Within detailed balance with unit sticking on RPBE//rev-vdW-DF2, adsorbed NH3 on Ni–Si-terminated NiSi(010) (lattice constants ordered b < a < c) (remark: the same calculation in rev-vdW-DF2 missed its lab check on binding energies) is found to have a log10(kd/s⁻¹) for desorption at 200 °C of 10.6, a log10(kd/s⁻¹) for desorption at 300 °C of 11.4 and a log10(kd/s⁻¹) for desorption at 400 °C of 12.1.